First-principles data

BEEF-vdW predicts that B5N2P2As (space group I-4m2) (at 7.5 GPa) has a volume of 9 Å³ per atom.
PBEsol0 predicts that AgTl3As2Se2 (space group P-4m2, #115) (lattice fixed to that of AgIn3As2Se2) (remark: doubtful: the run may have ended in a false, metastable or unconverged electronic or spin state) has a computed smallest direct gap of 0.701 eV.